r²SCAN on HSE06 geometries run on cubic diamond (carbon), Mg_C-O_C associate, charge 0, spin 1, about Cs symmetry, nucleus: C with 4 C at 1.53 to 1.55 Å, 6.61 Å from the atom with the most spin (remark: the ground state is unsure; in a test radical the isotropic part was over 25% off the all-electron value) finished: A_iso(¹³C) = 12.9 MHz, ¹³C anisotropic hyperfine parameter b (A∥ = a + 2b) = 2.21 MHz
DD-PBE0 on HSE06 geometries run on 3C-SiC [F-43m], Cu on Si's site, 3C polytype, charge 0, spin 3/2, about Td symmetry, nucleus: C with 3 Si at 1.86 Å and 1 Cu at 2.01 Å, 2.01 Å from the atom with the most spin, mean of 4 alike finished: A_iso(¹³C) = 17.8 MHz, ¹³C anisotropic hyperfine parameter b (A∥ = a + 2b) = 11.1 MHz, net spin within the atom's Voronoi cell = 0.391 electrons